Simulation summary

Calculations on the (11-20) surface plane of chromium gallium nitride Cr₂GaN in #160 (t_film = 4.2 Å) with DFT-r2SCAN (remark: doubtful) yield a density of states N(E) averaged over approximately EF ± 0.2 eV of 0.391 states/eV per atom and a spin polarisation near the Fermi level of 67.06 %.
With DFT-HSE06, we obtain for Rb2KAs in Cmcm a calculated Eg of 0.48 eV.
With DFT-HSE06, we obtain for the (11-20) surface plane of hafnium zirconium bismuth phosphide Hf₃ZrBi₂P₂ in #156 (t_film = 3.8 Å) a calculated Eg of 0.00 eV.
With DFT-PBEsol, we obtain for the (100) surface plane of HPN₂ in #19 (t_film = 7.0 Å) an EA of 3.84 eV.
With DFT-PBEsol, we obtain for the (110) surface plane of intermetallic Ir₅Rh₄Co in #123 (t_film = 7.6 Å) a density of states N(E) averaged over approximately EF ± 0.2 eV of 1.632 states/eV per atom, a spin polarisation near the Fermi level of -0.71 % and a max. atomic spin moment ms of 1.518 μ_B.
With PET-OMat-S (machine-learned potential), we obtain for intermetallic V₂Cu₃Au in #6 a G_Hill of 40.63 GPa, a VRH-averaged elastic modulus E of 111.6 GPa, a highest zone-center phonon frequency of the computed cell of 244.9 cm^-1, a Poisson's ratio (Hill) of 0.373, a longitudinal sound speed in the polycrystalline material of 4.459 km s⁻¹ and a polycrystalline shear wave velocity of 2.005 km s⁻¹.
Calculations on the (001) surface plane of intermetallic Ru₅AuGa₆ in #71 (t_film = 6.4 Å) with TM yield a WF of 4.82 eV.
Calculations on Al substituting for Si (next to 1 Mo, 5 Si and 4 W) in HfW2MoSi8 in Fmmm (1 in 16) with DFT-r2SCAN yield a density of states N(E) averaged over approximately EF ± 0.4 eV of 0.293 states/eV per atom.